Calculated properties

| crystal | symmetry | case | experiment | functional | formation energy [eV per atom] |
|---|---|---|---|---|---|
| SnAuMgCd | F$\bar{4}$3m | - | - | PW91 | -0.11 |
| rock-salt CdS | Fm$\bar{3}$m | started as rocksalt | CdS (P63mc): formation enthalpy = -144 kJ/mol (298 K) | PBE+D4 | -0.64 |